HISS gives an N vacancy with added O near the SiO2–Si3N4 interface (1.8 Å into the a-Si3N4 from interface 1) (remark: one site in one model; shallow levels aren't counted) a stable charge state at the a-Si3N4 VBM of 1 e and an equilibrium charge state at EF = EC in a-Si3N4 of -1 e.